According to LDA on r2SCAN+rVV10 geometries, a free-standing (001) film of 6 cation layers cut from tetragonal (P42/nmc) Hf0.5Zr0.5O2 (indexed on a 3.6 × 3.6 × 5.2 Å cell, Hf and Zr in alternate planes, with 2 NH3 taken up on each face per 26 Å² cell) (remark: not checked against measurements; the bare film is only metastable; it may have no barrier to the lower form; only metastable) has an energy change from the bare film (per NH3 taken up, negative if favorable) of -1.204 eV. At the HSE06 on r2SCAN+rVV10 geometries level, a slab model of the orthorhombic Pca21 ZrO<sub>2</sub> (100) surface (free-standing, 6 cation layers) (polar axis [001], NH<sub>3</sub>-covered surfaces (1 NH<sub>3</sub>/26 Å² each)) (remark: not checked against measurements; the bare film is only metastable) shows an energy change from the bare film (per NH3 taken up, negative if favorable) of -0.899 eV.